DFT results

Within TASK, Sn_Ga-H complex near the a-HfO₂/a-InGa₃Zn₂O₈ interface (1.2 Å deep in a-InGa₃Zn₂O₈, measured from interface 1) (remark: one site in one model; one charge is only metastable; includes a wider rearrangement of the stack; the same calculation in HSE06 missed its lab check) is found to have a transition level above valence band of amorphous InGa3Zn2O8 (+2/+1) of 4.56 eV.
Within rev-vdW-DF2, the band of the antisymmetric N-H stretch of weakly hydrogen-bonded NH2 bonded to Si (one mode per cell) at the reacting site after the step N-H* + RuCp2 → N-Ru(C5H5)* + CpH on β-phase Si₃N₄ (0001) surface with areal densities of 6.0 NH₂/nm² and 6.0 NH/nm² (simulation cell of 1.5 nm²) (remark: such values missed their lab check in r2SCAN+rVV10; the product may have lower forms) is found to have a harmonic wavenumber of 3490 cm-1.
The complex formed by substitutional Zr on the Al site and substitutional Hf on the Al site in AlN (aluminium nitride) (charge +1, spin 1/2, about C1 symmetry, nucleus: N with 3 Al at 1.87 to 1.89 Å and 1 Zr at 2.10 Å, 2.1 Å from the atom with the most spin) was studied in r2SCAN on HSE06 geometries, where its quadrupole coupling eQVzz/h of ¹⁴N equals -0.98 MHz and its net spin on the atom (in its Voronoi cell) equals 0.041 electrons.
an isolated Ga adatom on the 4H SiC(0001) surface in which each top Si atom carries a single H was studied in r2SCAN+rVV10 (remark: may depend on the cell and k-mesh), where its distance to the nearest H atom (at its lowest site) equals 2.31 Å, its height above the clean surface's outermost atom (at its lowest site) equals 1.76 Å, its Bader charge (at its lowest site) equals 0.18 e and its magnitude of its Hirshfeld spin moment (at its lowest site) equals 0.64 μB.